DFT results

PET-OMat-S (machine-learned potential) run on RbTlS2 (space group No. 187) finished: C44 = 7.65 GPa, isotropic Poisson ratio (VRH) = 0.341, polycrystalline longitudinal sound velocity = 2.332 km s⁻¹, polycrystalline transverse sound velocity = 1.145 km s⁻¹, Debye characteristic temperature from elastic data = 118.5 K
EAM (force field) run on Ti3Mo2 (space group R-3m) finished: C44 = 55.34 GPa, isotropic Poisson ratio (VRH) = 0.298, polycrystalline longitudinal sound velocity = 5.953 km s⁻¹, polycrystalline transverse sound velocity = 3.192 km s⁻¹, Debye characteristic temperature from elastic data = 414.3 K [experimental value: Ti0.6Mo0.4 (alloy, bcc (β), Im-3m): Debye temperature 365 K (calorimetric, low-temperature specific heat)]
PET-MAD-S 1.6 (machine-learned potential) run on ScPtGa (space group No. 189) finished: C44 = 64.58 GPa, isotropic Poisson ratio (VRH) = 0.342, polycrystalline longitudinal sound velocity = 4.186 km s⁻¹, polycrystalline transverse sound velocity = 2.052 km s⁻¹, Debye characteristic temperature from elastic data = 265.7 K
PET-OMat-S (machine-learned potential) run on CsRbPdH2 (space group No. 160) finished: C44 = 4.98 GPa, isotropic Poisson ratio (VRH) = 0.337, polycrystalline longitudinal sound velocity = 2.229 km s⁻¹, polycrystalline transverse sound velocity = 1.105 km s⁻¹, Debye characteristic temperature from elastic data = 116.5 K
MACE-MPA-0 (machine-learned potential) run on CdCoSnSe4 (space group No. 82) (remark: not the ground state) finished: C44 = 18.60 GPa, isotropic Poisson ratio (VRH) = 0.264, polycrystalline longitudinal sound velocity = 2.801 km s⁻¹, polycrystalline transverse sound velocity = 1.586 km s⁻¹, Debye characteristic temperature from elastic data = 173.8 K
HSE06 run on MgY2Zn (space group Fm-3m) finished: C44 = 46.10 GPa, isotropic Poisson ratio (VRH) = 0.273, polycrystalline longitudinal sound velocity = 4.425 km s⁻¹, polycrystalline transverse sound velocity = 2.474 km s⁻¹, Debye characteristic temperature from elastic data = 279.6 K
PET-OMAD-S (machine-learned potential) run on La2CSe (space group No. 194) finished: C44 = 42.82 GPa, isotropic Poisson ratio (VRH) = 0.339, polycrystalline longitudinal sound velocity = 4.352 km s⁻¹, polycrystalline transverse sound velocity = 2.150 km s⁻¹, Debye characteristic temperature from elastic data = 248.4 K
MACE-MPA-0 (machine-learned potential) run on MgZn2Se3 (space group No. 164) finished: C44 = 33.43 GPa, isotropic Poisson ratio (VRH) = 0.278, polycrystalline longitudinal sound velocity = 4.581 km s⁻¹, polycrystalline transverse sound velocity = 2.539 km s⁻¹, Debye characteristic temperature from elastic data = 311.4 K
PET-MAD-S 1.6+D3(BJ) (machine-learned potential) run on Ba2AgSb (space group No. 160) finished: C44 = 12.05 GPa, isotropic Poisson ratio (VRH) = 0.317, polycrystalline longitudinal sound velocity = 2.874 km s⁻¹, polycrystalline transverse sound velocity = 1.487 km s⁻¹, Debye characteristic temperature from elastic data = 141.8 K
MACE-MPA-0 (machine-learned potential) run on Tl2PBi (space group I-42d) finished: C44 = 9.51 GPa, Γ-point frequency of the computational cell's topmost phonon branch = 245.8 1/cm, isotropic Poisson ratio (VRH) = 0.394, polycrystalline longitudinal sound velocity = 2.415 km s⁻¹, polycrystalline transverse sound velocity = 1.010 km s⁻¹, Debye characteristic temperature from elastic data = 104.8 K
SevenNet-0 (machine-learned potential) run on V6CN2 (space group No. 162) finished: C44 = 90.46 GPa, isotropic Poisson ratio (VRH) = 0.387, polycrystalline longitudinal sound velocity = 8.079 km s⁻¹, polycrystalline transverse sound velocity = 3.474 km s⁻¹, Debye characteristic temperature from elastic data = 530.1 K
MACE-MPA-0 (machine-learned potential) run on AuAlS2 (space group No. 84) finished: C44 = 6.40 GPa, isotropic Poisson ratio (VRH) = 0.174, polycrystalline longitudinal sound velocity = 1.953 km s⁻¹, polycrystalline transverse sound velocity = 1.227 km s⁻¹, Debye characteristic temperature from elastic data = 132.6 K
PET-OMAD-S (machine-learned potential) run on NbW5Mo2 (space group I4/mmm) finished: C44 = 98.38 GPa, isotropic Poisson ratio (VRH) = 0.330, polycrystalline longitudinal sound velocity = 5.067 km s⁻¹, polycrystalline transverse sound velocity = 2.555 km s⁻¹, Debye characteristic temperature from elastic data = 339.9 K
MACE-MPA-0 (machine-learned potential) run on NaLi2YP2 (space group P-3m1) finished: C44 = 45.38 GPa, isotropic Poisson ratio (VRH) = 0.180, polycrystalline longitudinal sound velocity = 6.142 km s⁻¹, polycrystalline transverse sound velocity = 3.837 km s⁻¹, Debye characteristic temperature from elastic data = 479.6 K
SevenNet-l3i5 (machine-learned potential) run on TiTaNiAu (space group No. 99) finished: C44 = 43.81 GPa, isotropic Poisson ratio (VRH) = 0.414, polycrystalline longitudinal sound velocity = 4.349 km s⁻¹, polycrystalline transverse sound velocity = 1.666 km s⁻¹, Debye characteristic temperature from elastic data = 223.2 K
PBEsol+D3(BJ) run on BeHg3Te4 (space group No. 115) finished: C44 = 22.83 GPa, isotropic Poisson ratio (VRH) = 0.354, polycrystalline longitudinal sound velocity = 3.056 km s⁻¹, polycrystalline transverse sound velocity = 1.452 km s⁻¹, Debye characteristic temperature from elastic data = 156.6 K
PET-OMAD-S (machine-learned potential) run on TiNbCu3Al3 (space group No. 99) finished: C44 = 59.04 GPa, isotropic Poisson ratio (VRH) = 0.301, polycrystalline longitudinal sound velocity = 5.724 km s⁻¹, polycrystalline transverse sound velocity = 3.053 km s⁻¹, Debye characteristic temperature from elastic data = 417.9 K
SevenNet-0 (machine-learned potential) run on Mn3FeRh2 (space group No. 123) finished: C44 = 122.8 GPa, isotropic Poisson ratio (VRH) = 0.324, polycrystalline longitudinal sound velocity = 5.846 km s⁻¹, polycrystalline transverse sound velocity = 2.982 km s⁻¹, Debye characteristic temperature from elastic data = 428.3 K
PBEsol run on NiAuTe (space group F-43m) finished: C44 = 9.00 GPa, isotropic Poisson ratio (VRH) = 0.454, polycrystalline longitudinal sound velocity = 3.434 km s⁻¹, polycrystalline transverse sound velocity = 0.999 km s⁻¹, Debye characteristic temperature from elastic data = 128.2 K
MACE-MPA-0 (machine-learned potential) run on Zr2Sn (space group No. 139) finished: C44 = 76.88 GPa, isotropic Poisson ratio (VRH) = 0.350
PBEsol run on ordered PbS0.25Se0.25Te0.5 (space group No. 156) finished: C44 = 9.80 GPa
r2SCAN run on L12 niobium trialuminide finished: C44 = 106.5 GPa, isotropic Poisson ratio (VRH) = 0.256, polycrystalline longitudinal sound velocity = 7.184 km s⁻¹, polycrystalline transverse sound velocity = 4.113 km s⁻¹, Debye characteristic temperature from elastic data = 544.1 K
PET-OMat-S (machine-learned potential) run on ordered Sn0.25Ge0.5Si0.25Se2 (space group No. 81) finished: C44 = 13.92 GPa, isotropic Poisson ratio (VRH) = 0.225, polycrystalline longitudinal sound velocity = 2.489 km s⁻¹, polycrystalline transverse sound velocity = 1.483 km s⁻¹, Debye characteristic temperature from elastic data = 156.3 K
GFN1-xTB (tight binding) run on Ga6P5Sb (space group No. 156) finished: C44 = 26.34 GPa, isotropic Poisson ratio (VRH) = 0.330, empirical Vickers hardness estimate = 3.872 GPa, polycrystalline longitudinal sound velocity = 4.970 km s⁻¹, polycrystalline transverse sound velocity = 2.503 km s⁻¹, Debye characteristic temperature from elastic data = 291.7 K
PET-OMat-S (machine-learned potential) run on RuIr2Cu (space group No. 123) finished: C44 = 160.5 GPa, isotropic Poisson ratio (VRH) = 0.268, polycrystalline longitudinal sound velocity = 5.169 km s⁻¹, polycrystalline transverse sound velocity = 2.911 km s⁻¹, Debye characteristic temperature from elastic data = 402.6 K
PBEsol run on ordered CsBeP0.5As0.5 (space group No. 187) finished: C44 = 19.59 GPa, isotropic Poisson ratio (VRH) = 0.203, polycrystalline longitudinal sound velocity = 4.360 km s⁻¹, polycrystalline transverse sound velocity = 2.660 km s⁻¹, Debye characteristic temperature from elastic data = 300.8 K
MACE-MPA-0 (machine-learned potential) run on HfCo2B2 (space group No. 139) finished: C44 = 179.9 GPa, isotropic Poisson ratio (VRH) = 0.243, polycrystalline longitudinal sound velocity = 6.634 km s⁻¹, polycrystalline transverse sound velocity = 3.865 km s⁻¹, Debye characteristic temperature from elastic data = 592.2 K
PET-OMAD-S (machine-learned potential) run on La3Ga (space group No. 139) finished: C44 = 13.63 GPa, isotropic Poisson ratio (VRH) = 0.325, polycrystalline longitudinal sound velocity = 2.990 km s⁻¹, polycrystalline transverse sound velocity = 1.521 km s⁻¹, Debye characteristic temperature from elastic data = 166.8 K
PET-OMat-S (machine-learned potential) run on RbNaBr2 (space group R-3m) finished: C44 = 10.07 GPa, isotropic Poisson ratio (VRH) = 0.283, polycrystalline longitudinal sound velocity = 2.775 km s⁻¹, polycrystalline transverse sound velocity = 1.527 km s⁻¹, Debye characteristic temperature from elastic data = 155.2 K
PET-OMAD-S (machine-learned potential) run on MgCuP (space group No. 189) finished: C44 = 46.00 GPa, isotropic Poisson ratio (VRH) = 0.257, polycrystalline longitudinal sound velocity = 6.175 km s⁻¹, polycrystalline transverse sound velocity = 3.532 km s⁻¹, Debye characteristic temperature from elastic data = 480.8 K
PET-MAD-S 1.6+D3(BJ) (machine-learned potential) run on NaCuAl2Se4 (space group No. 82) finished: C44 = 22.81 GPa, isotropic Poisson ratio (VRH) = 0.353, polycrystalline longitudinal sound velocity = 4.378 km s⁻¹, polycrystalline transverse sound velocity = 2.087 km s⁻¹, Debye characteristic temperature from elastic data = 244.0 K
PET-OMAD-S (machine-learned potential) run on ZrSnC2 (space group No. 156) finished: C44 = 40.40 GPa, isotropic Poisson ratio (VRH) = 0.337, polycrystalline longitudinal sound velocity = 5.812 km s⁻¹, polycrystalline transverse sound velocity = 2.884 km s⁻¹, Debye characteristic temperature from elastic data = 382.0 K